Simulation summary

r2SCAN on HSE06 geometries run on 4H-SiC, complex formed by a native carbon interstitial and hydrogen at an interstitial site (C_i–H_i), 4H polytype, charge 0, spin 1/2, about Cs symmetry, nucleus: C with 1 H at 1.09 Å, 1 C at 1.40 Å and 2 Si at 1.81 Å, part of the defect, 1.4 Å from the atom with the most spin (remark: in a test radical the isotropic part was over 25% off the all-electron value) finished: ¹³C Fermi contact term a = -2.31 MHz, b(¹³C) (where A∥ = a + 2b) = 8.50 MHz
HSE06 hybrid DFT run on cubic diamond (C), complex formed by a native carbon interstitial and a native carbon interstitial (C_i–C_i), charge -1, spin 1/2, about C1 symmetry, nucleus: C with 4 C at 1.55 to 1.56 Å, 4.39 Å from the atom with the most spin finished: ¹³C Fermi contact term a = 29.0 MHz, b(¹³C) (where A∥ = a + 2b) = 1.70 MHz, net spin within the atom's Voronoi cell = 0.016 electrons, l = 0 projected spin population in the atom's PAW sphere = 0.004 electrons, l = 1 component of the spin population in the atom's PAW sphere = 0.008 electrons